{"compound": "AgAu5In4Sb4", "space_group": "P-1", "method": "SevenNet-l3i5 (machine-learned potential)", "remark": "doubtful: a label or description may not fit the structure that was computed", "mixing enthalpy with respect to C2/m Au3In2Sb2 and C2/m Ag3In2Sb2 [meV/atom]": 1.019}